an adlayer of AlF on Rh(111) (1.01 nm² cell) was studied in r²SCAN+rVV10//rev-vdW-DF2 (remark: not checked against measurements; the slab's lower magnetic state isn't used), where its mean adsorption energy per adsorbate (negative if bound) (15.9 per nm²) equals -3.55 eV.
an adlayer of CO on Ru(0001) (1.02 nm² cell) was studied in rev-vdW-DF2 (remark: the surface itself rearranges; at best metastable in rev-vdW-DF2; a forced packing, past saturation), where its mean adsorption energy per adsorbate (negative if bound) (19.6 per nm²) equals -0.40 eV.